DFT results

We ran GGA-PBEsol on CuWO3F2 [P21/m] (at 8 GPa) and found that its computed band gap is 0.55 eV.